Calculated properties

formula; space group; system; theory; calculated largest E_g near the Fermi energy [eV]; calculated energy gap between occupied and unoccupied states [eV]
SrCaSi; #62; V(Si)[0], supercell size: 24 atoms; GGA-PBEsol; 0.327; 0.000